{"formula": "the gas-phase ligand exchange BCl(CH3)2 + Al(CH3)3 → B(CH3)3 + Al(CH3)2Cl", "xc": "transition-state theory with Eckart tunneling on CCSD(T)//ωB97X-D3(BJ)", "remark": "not checked against measurements; overstated, as the saddle lies below the reactants", "base-10 logarithm of the limiting high-pressure rate constant k∞ in cm³ molecule⁻¹ s⁻¹ at 100 °C": -13.6, "base-10 logarithm of the limiting high-pressure rate constant k∞ in cm³ molecule⁻¹ s⁻¹ at 200 °C": -13.9, "base-10 logarithm of the limiting high-pressure rate constant k∞ in cm³ molecule⁻¹ s⁻¹ at 300 °C": -14.1, "base-10 logarithm of the limiting high-pressure rate constant k∞ in cm³ molecule⁻¹ s⁻¹ at 400 °C": -14.1}
{"formula": "monoclinic ZrO2", "sg": "P21/c", "case": "F on O's site next to Si on Zr's site, charge 0, spin 1/2, on the O site with 4 Zr at a mean 2.21 Å, about C1 symmetry, nucleus: O with 1 Si at 1.68 Å and 2 Zr at 2.15 Å, 1.68 Å from the atom with the most spin", "xc": "hybrid DFT (HSE06)", "remark": "this charge is never the stable one", "isotropic ¹⁷O HFCC [MHz]": -28.3, "anisotropic part b of the ¹⁷O hyperfine interaction (A∥ = a_iso + 2b) [MHz]": -7.95, "¹⁷O quadrupolar coupling constant CQ [MHz]": 2.38, "η": 0.85, "site spin magnetisation (Voronoi-cell integration) [electrons]": 0.046, "Ns↑ − Ns↓ in the atom's PAW sphere [electrons]": 0.003}
{"formula": "hydroxylated α-Al2O3(0001), with 15.3 bridging OH per nm²", "case": "C atom (in a molecule with no bond to the surface; bonded to 3 C) of intact adsorbed benzaldehyde, coverage 0.73 per nm²", "xc": "r²SCAN on r²SCAN+rVV10 geometries", "ground-state Bader charge of C [e]": 0.07}
{"formula": "zircon-type O4SiZr", "case": "La-vacancy pair (La_Zr–V_O), charge +2, spin 1/2, about C1 symmetry, nucleus: Zr with 8 O at 2.05 to 2.31 Å, 2.12 Å from the atom with the most spin", "xc": "hybrid DFT (HSE06)", "remark": "the defect's images may have set the spin's place; the isotropic part is numerically unsure by about 3 MHz; the isotropic part lacks core polarization", "⁹¹Zr isotropic hyperfine coupling constant [MHz]": 10.9}
{"formula": "a 4-layer stack of GaSe in AbbA BccB AbbA BaaB stacking", "case": "sites lettered from the bottom, anions in capitals", "xc": "rev-vdW-DF2", "remark": "not checked against measurements", "lattice constant a (taken from the isolated layer and kept fixed) [Å]": 3.783, "electrostatic potential of the top vacuum region relative to the bottom one [mV]": 0.3, "out-of-plane 2D polarization (positive upward) [pC/m]": 0.003}
{"formula": "gaseous Mg(OH)(acac)", "case": "name: (acetylacetonato)(hydroxo)magnesium", "xc": "binary-encounter-Bethe (BEB) theory on G0W0 levels//ωB97X-D3(BJ)", "remark": "not checked against measurements", "energy of the electron-impact ionisation cross-section maximum [eV]": 80}
{"formula": "amorphous phase of In-Ga-Zn-O with 2:1:3 cation stoichiometry", "case": "In atom (bonded to 6 O; 3.65 Å from the defect) at an O vacancy (charge 0; the missing O was bonded to 2 In and 2 Zn; nearest metals Zn at 1.4 Å, In at 1.8 Å, Zn at 1.9 Å, In at 2.5 Å and In at 3.5 Å)", "xc": "LAK on r²SCAN geometries", "remark": "such values missed their lab check, which had only other elements; a learned potential made the glass", "C_Q (e²qQ/h) of ¹¹⁵In [MHz]": 150}
{"formula": "wurtzite OZn", "sg": "#186", "case": "interstitial N (N_i), defect conc. 1E20/cm3, q = +1, 2 unpaired e⁻, directional avg., excl. free-carrier scattering", "xc": "r²SCAN + T-matrix and Boltzmann transport", "remark": "this method missed its lab check on dopants that give free carriers; the defect's scattering is probably a little low; leaves out scattering by the defect's spin or reorientation; rough, as an atom is too loosely held to be harmonic", "kL (T = 200 K) [W/m-K]": 54.5, "kL (T = 400 K) [W/m-K]": 26.4, "kL (T = 600 K) [W/m-K]": 17.0}
{"formula": "Si3N4 on polar-face GaN", "case": "interstitial H (charge -1; 1.0 Å into the amorphous Si3N4 from the interface at the N face (000-1) of GaN; nearest its centre are H at 0.0 Å, Si at 1.5 Å and H at 2.2 Å) in a stack", "xc": "PBEsol on HSE06 geometries", "remark": "atoms' shifts narrowly missed their lab check; one small model of the interface", "initial-state shift in the 2p binding energy of one gallium atom caused by the defect centered 3.2 Å away [eV]": -0.26, "initial-state shift in the 2p binding energy of one silicon atom caused by the defect centered 3.3 Å away [eV]": -0.44}
{"formula": "thermal atomic layer deposition of Mo on the (110) face of molybdenum from dicarbonyl(η5-cyclopentadienyl)nitrosylmolybdenum and then H2O", "case": "doses: 10 Pa for 2 s then 100 Pa for 10 s, with 5 s purges", "xc": "a mean-field microkinetic model on optB88-vdW//rev-vdW-DF2 (worse than guessing on published processes)", "remark": "this model missed its lab check; the model has no sink for the precursor's carbon, so any that stays limits growth; saturation is unsure, as dense layers rebuild the surface; self-limited growth, with solid MoC favoured", "net number of Mo atoms deposited per unit area per cycle at 400 °C [atoms/nm²]": 1.4}
{"formula": "gaseous Zr(SiMe3)Cl3", "case": "name: trichloro(trimethylsilyl)zirconium", "xc": "G0W0@ωB97X-D3(BJ)//ωB97X-D3(BJ)", "remark": "not checked against measurements", "ionization energy of occupied level 13, counted from the highest, degenerate levels grouped [eV]": 24.5, "ionization energy of occupied level 14, counted from the highest, degenerate levels grouped [eV]": 38.0}
{"formula": "the aqueous cleavage of the Si-N bond of Si(NH2)3-NHSi(OH)3 (a cluster model of silicon nitride) by HF with H3O⁺", "case": "3 further explicit waters, etchant at 1 mol/L, its parts already together, associative path", "xc": "LC-ωPBE-D3(BJ)/SMD//B3LYP-D4", "remark": "this method missed its lab check; probably overstates the barrier, as another protonated group would leave first; ωB97M-V's Si-N barriers are far below those from measured etch rates", "ΔG‡(25 °C, largest rise from reactants or any earlier minimum) [kJ/mol]": 56.2, "log10 of the pseudo-first-order Eyring rate constant per bond in s⁻¹ at 25 °C and 1 mol/L preassociated etchant": 3.0}